Simulation summary

crystal	space group	case	functional	remark	result
clean iridium (111) surface	-	ordered monolayer of the phosphonic acid C7H9O3P (R-PO(OH)2 → RPO3H* + ½ H2, R = benzyl)	rev-vdW-DF2	not checked against measurements; a thicker slab probably binds a little more strongly; a small difference, which magnifies errors	reaction energy per added molecule (on going from 3.93 to 4.49 per nm², negative if favourable) -0.3 eV; reaction energy per added molecule (on going from 4.49 to 5.24 per nm², negative if favourable) -0.2 eV
GaSb (F-43m) with Sn on 3.12% of the Ga sites (5.5×10²⁰ cm⁻³)	-	periodic array of neutral dopants, at the undoped r2SCAN+rVV10 lattice, no spin-orbit coupling	DFT (r2SCAN)	not checked against measurements	dopant scattering potential for electrons (rms matrix element times cell volume, between states 0.89 Å⁻¹ apart and 0.14 eV from the band edge) 30 eV Å³
the reaction MoO2Cl2(g) + 5/2 SiH4(g) → MoSi2(s) + 1/2 SiCl4(g) + 3 H2(g) + 2 H2O(g)	-	-	rev-vdW-DF2	this method missed its lab check, putting depositions too far uphill	electronic reaction energy -2.88 eV; reaction free energy with each gas at 1 bar (200 °C) -3.52 eV; reaction free energy with each gas at 1 bar (300 °C) -3.70 eV; reaction free energy with each gas at 1 bar (400 °C) -3.88 eV
amorphous indium-zinc oxide (1:5 In:Zn)	-	O atom (neighbours Zn at 1.94 Å (which has 4 O), Zn at 2.04 Å (4 O), Zn at 2.05 Å (5 O), In at 2.06 Å (5 O)), defect-free, quenched sample 4	r2SCAN ΔSCF	not checked against measurements; a learned potential made the glass	core-level O 1s binding-energy shift (relative to its element's mean in the defect-free film) 0.06 eV
aqueous oxidation of the Si-Sb bond of SiH2(OH)-SbH2 (a cluster model of antimony-doped silicon) by H2O2 with HF	-	3 further explicit waters, etchant at 1 mol/L, its parts already together, an alternative to the lowest path found, multistep oxidation	ωB97M-V/SMD//B3LYP-D4	this method missed its lab check	Gibbs energy barrier at 25 °C (largest rise from the reactants or any minimum reached first) 101.1 kJ/mol
α-quartz SiO2	-	Cd on the Si site (Cd_Si), charge -1, spin 1/2, about C1 symmetry, nucleus: Si with 4 O at 1.60 to 1.62 Å, 3.51 Å from the atom with the most spin	hybrid DFT (HSE06)	the isotropic part lacks core polarization	isotropic ²⁹Si hyperfine coupling a 2.04 MHz; axial ²⁹Si hyperfine coupling b (A∥ = a + 2b) -0.40 MHz
Al3Pd2	P-3m1	free-standing [2-1-10] nanowire (d = 0.98 nm), 20 atoms per repeat, as Al12Pd8, 300 K, current along the wire	PBEsol on rescaled r2SCAN geometries	not checked against measurements	ballistic conductance (Fermi level shifted by -0.2 eV) 8.41 G₀; ballistic conductance (Fermi level shifted by -0.1 eV) 8.33 G₀; ballistic conductance (Fermi level shifted by +0.1 eV) 8.26 G₀; ballistic conductance (Fermi level shifted by +0.2 eV) 7.74 G₀
antiferrodistortive TiSrO3	-	Tc on the Ti site (Tc_Ti), charge -1, spin 1, about C2h symmetry, nucleus: Ti with 6 O at 1.92 to 1.99 Å, 3.9 Å from the atom with the most spin, mean of 2 alike	hybrid DFT (HSE06)	some of the distortion may be the host's own	net spin on the atom (in its Voronoi cell) 0.026 electrons; net d spin on the atom (in its PAW sphere) 0.026 electrons
alpha-Al2O3	R-3c	interstitial Rh, charge +2, spin 1/2, about Ci symmetry, nucleus: Al with 6 O at 1.80 to 2.09 Å and 1 Rh at 2.27 Å, 2.27 Å from the atom with the most spin, mean of 2 alike	PBEsol on HSE06 geometries	-	quadrupole coupling eQVzz/h of ²⁷Al -3.79 MHz; net spin on the atom (in its Voronoi cell) -0.003 electrons
Si0.5Ge0.5(100) with all dimers as OH–Si–Ge–H, alternating in orientation along the row	-	surface Si atom (bonded to 2 Si and Ge, and to O of the adsorbate; 2.8 Å below the adsorbate-free surface's top heavy atom) beside reacted RuO4 (split into O2Ru (on Ge and Si), O (on Si) and O (on Ge and Si)), coverage 0.82 per nm²	r2SCAN+rVV10	one random arrangement of the alloy; other products may be lower	shortest bond length Si-Si 2.36 Å; longest bond length Si-Si 2.41 Å; bond length Si-Ge 2.37 Å; bond length Si-O (to the adsorbate) 1.71 Å
ZrCl4 adsorbed on the bare (111) facet of Ag	-	coverage 0.87 per nm², intact	r2SCAN+rVV10	this method missed its lab check	adsorption energy (negative if bound) -0.84 eV
ZnO	-	vacancy–Ag complex (V_Zn–Ag_Zn), charge 0, spin 1/2, about Cs symmetry, nucleus: Zn with 4 O at 1.96 to 1.98 Å, 4.39 Å from the atom with the most spin, mean of 2 alike	r2SCAN on HSE06 geometries	-	net spin on the atom (in its Voronoi cell) 0.002 electrons
Ga2O3 (monolayer, structure type α-In2Se3)	-	in a form with sixfold metals and the middle anion off-centre, on its own relaxed lattice	DFT (LDA)	not checked against measurements	energy relative to the polar form 28.41 meV per 5-atom cell
AlN	-	Zn–Be complex (Zn_Al–Be_Al), in its lowest form at each charge	DD-r2SCAN	not checked against measurements	lowest principal value of the elastic dipole (positive if it expands the crystal) (charge -1, Fermi level at the valence band top) -7.3 eV; middle principal value of the elastic dipole (positive if it expands the crystal) (charge -1, Fermi level at the valence band top) 4.7 eV; highest principal value of the elastic dipole (positive if it expands the crystal) (charge -1, Fermi level at the valence band top) 5.1 eV
Ru-site Zn in amorphous Ru50Zr50	-	mean over sites	RPBE on r2SCAN geometries	not checked against measurements; a learned potential made the glass; some hops differ from the host atom's; sites were chosen for an easy hop of the host's atom	binding energy to a neighbouring Ru vacancy (positive if they attract) -0.12 eV
layered hexagonal GaN co-doped with 8.33 cat% Zn and 8.33 cat% Hf, held flat	-	clamped to the wurtzite phase's (0001) plane at 0% biaxial strain, one quasi-random Ga40Zn4Hf4N48 cell	r2SCAN+rVV10	the same calculation in HSE06 missed its lab check	calculated band gap (counting any defect levels) 1.9 eV
clean nickel (111) surface	-	ordered monolayer of the phosphonic acid C6H7O3P (R-PO(OH)2 → RPO3H* + ½ H2, R = phenyl), 4.81 molecules per nm², 2 per cell	rev-vdW-DF2	this kind of calculation missed its lab check	monolayer thickness (from the uncoated surface's top atom to the molecules', not counting H) 6.9 Å
the reaction Si2H6* → 2 SiH3* on Si-terminated CoSi2(111) precovered with 3.4 (EtCp) per nm²	-	1.49 nm² cell	harmonic transition-state theory on optB88-vdW//rev-vdW-DF2	the same calculation in rev-vdW-DF2 missed its lab check on clean surfaces' barriers; the layer has a lower arrangement that the search missed; DFT didn't follow the whole path	log10 of the forward rate constant in s⁻¹ (200 °C) -13.3; log10 of the forward rate constant in s⁻¹ (300 °C) -9.2; log10 of the forward rate constant in s⁻¹ (400 °C) -6.3; log10 of the reaction probability per collision from the gas (300 °C, if the layer doesn't block it) -20.1
zinc-blende BP	F-43m	interstitial Pt	DD-RSH-CAM	-	distance from the Pt atom to its nearest neighbour, B (charge +2) 1.95 Å; distance from the Pt atom to its nearest neighbour, B (charge +1) 1.99 Å; distance from the Pt atom to its nearest neighbour, B (charge 0) 2.01 Å
β-Si3N4(0001) terminated with 6.0 NH2/nm² and 6.0 NH/nm²	-	etch step (*N)2(*NH)Si(NH2) + HCl(g) + H2O(g) → (*N)2(*NH)SiCl + H2O(g) + NH3(g) (HCl replacing NH2, with H2O as the proton's relay), 1.50 nm² cell	ωB97M-V//r2SCAN+rVV10 with a CCSD(T) cluster correction	not checked against measurements; a proton is already shared or passed in the adsorbed state	co-adsorption energy of both molecules before reaction (negative if bound) -1.53 eV
TiAlN2	I41/amd	Cd on Al's site, an ordered alloy	DFT (r2SCAN)	-	Bader charge of Cd 1.09 e; magnetic moment of Cd 0 μB; relaxation volume 9.3 Å³; shortest Cd-N distance 2.17 Å
amorphous gallium-zinc oxide (2:1 Ga:Zn)	-	O atom (neighbours Ga at 1.87 Å (which has 4 O), Ga at 1.89 Å (4 O), Ga at 1.92 Å (3 O); 3.18 Å from the defect) at an O vacancy holding one H (charge 0; as H on metal; the missing O was bonded to 2 Ga and 1 Zn; nearest metals Ga at 1.8 Å, Ga at 2.0 Å, Zn at 2.4 Å, Ga at 3.6 Å and Ga at 3.6 Å)	LAK on r2SCAN geometries	a learned potential made the glass; it may ionize in a larger cell; this form is never the stable one in HSE06	net s spin on the atom (in its PAW sphere) 0.010 electrons; net p spin on the atom (in its PAW sphere) 0.038 electrons
amorphous indium-gallium oxide (3:1 In:Ga)	-	O atom (neighbours In at 2.10 Å (which has 4 O), In at 2.17 Å (4 O), In at 2.18 Å (6 O), In at 2.25 Å (7 O); 2.7 Å from the defect) at an O vacancy (charge 0; the missing O was bonded to 4 In; nearest metals In at 1.7 Å, In at 2.2 Å, In at 2.4 Å, In at 2.8 Å and In at 3.3 Å)	LAK ΔSCF on r2SCAN geometries	not checked against measurements; a learned potential made the glass; it may ionize in a larger cell	core-level O 1s binding-energy shift (relative to its element's mean in the defect-free film) 0.15 eV
cubic Y2O3	Ia-3	Zn on the Y site (Zn_Y), on the Y site with 6 O neighbours at a mean 2.28 Å, net spin 1 μB at charge 0 and 0 μB at charge -1	DFT (r2SCAN)	the same atoms are lower as another defect; such values missed their lab check	effective phonon energy (charge 0, along the 0/-1 configuration coordinate) 28 meV; relaxation energy (charge -1, from the geometry of charge 0) 0.89 eV; Huang Rhys factor (charge -1, from the geometry of charge 0) 20; effective phonon energy (charge -1, along the 0/-1 configuration coordinate) 37 meV; emission width at 0 K (electron capture at charge 0) 0.51 eV